The silicon-silver pair ($\mathrm{Si_{Zn}}$–$\mathrm{Ag_{Zn}}$) in wurtzite ZnO (q = +2, point group C1) was studied in HSE06 at r²SCAN's lattice, where its average Si–O bond length over 4 bonds to the defect Si equals 1.655 Å.
The vacancy-silicon pair ($\mathrm{V_{O}}$–$\mathrm{Si_{Zr}}$) in monoclinic ZrO$_2$ [P2$_1$/c] (charge state +2, on 4-fold and 3-fold coordinated O sites, C1 symmetry) was studied in r²SCAN, where its average Si–O bond length over 4 bonds to the defect Si equals 1.679 Å and its total spin magnetic moment equals 0 Bohr magnetons.